DFT results

Compound	Case	Method	Remark	Number of broken back bonds in the cell
clean monoclinic HfO2(-111) surface after O-to-S exchange at 3.1 sites per nm²	simulation cell with a 1.31 nm² cross-section parallel to the surface	r²SCAN+rVV10	-	0.0
initially bare α-quartz SiO2(0001), closed by siloxane bridges, after replacing 1.4 O per nm² by 2 F each	1.44 nm² cell	r²SCAN+rVV10	-	0.0
Si0.5Ge0.5(100)-(2×1) surface with one H on each dimer atom, after Br has replaced 1.6 H per nm²	simulation cell with a 1.23 nm² cross-section parallel to the surface	r²SCAN+rVV10	one random arrangement of the alloy	0.0
initially bare Al(111), after adsorbing 3.6 N per nm²	0.83 nm² cell	r²SCAN+rVV10	a rebuilt layer, which a real surface needn't reach	3
bare Cu(110) following sulfur adsorption, 2.8 × 10¹⁴ cm⁻² S added	simulation cell with a 0.72 nm² cross-section parallel to the surface	r²SCAN+rVV10	-	0.0
AlN(0001) with every outermost Al singly capped (NH2:NH3 = 3:1), following NH2 → F ligand exchange at 9.0 nm⁻²	simulation cell with a 1.00 nm² cross-section parallel to the surface	r²SCAN+rVV10	the polar slab has an unscreened field	0.0
originally bare (10-10) face of wurtzite-type ZnO after uptake of 1.5 HBr molecules per square nanometer	simulation cell with a 1.34 nm² cross-section parallel to the surface	r²SCAN+rVV10	-	0.0
HF-covered rutile TiO2(110) (3.5 HF/nm², initially bare)	simulation cell with a 1.15 nm² cross-section parallel to the surface	r²SCAN+rVV10	a rebuilt layer, which a real surface needn't reach; sensitive to the slab's thickness	4
initially clean α-Al2O3(0001) surface with 0.7 O atoms per nm² each replaced by 2 F	simulation cell with a 1.37 nm² cross-section parallel to the surface	r²SCAN+rVV10	-	0.0
Si(100)-(2×1), with one H on each dimer atom, after adsorbing 3.4 HF per nm²	1.18 nm² cell	r²SCAN+rVV10	a rebuilt layer, which a real surface needn't reach	4
TiN(100) surface carrying 16.8 adsorbed chlorine atoms per nm², with no adsorbates beforehand	simulation cell with a 0.71 nm² cross-section parallel to the surface	r²SCAN+rVV10	a rebuilt layer, which a real surface needn't reach; the slab may be too thin	10